First-principles data

- hydroxyl-covered monoclinic HfO2(001) with a bridging OH density of 7.6 × 10¹⁴ cm⁻², adsorbed product of the step O-Hf(NMe2)3* + H2O → O-Hf(NMe2)2(OH)* + HNMe2 (earlier: Hf(NMe2)4 binds at O-H and loses NMe2 as HNMe2), θ = 0.95 nm⁻²: r²SCAN on r²SCAN+rVV10 geometries (remark: the product may have lower forms) change in vacuum level on adsorption (after minus before) -0.37 eV